Calculated properties

1. NiRu3Si8 [Pm-3m]: RPBE formation energy referenced to the Fm$\bar{3}$m phases of NiSi$_{2}$ and RuSi$_{2}$ -37.09 meV/atom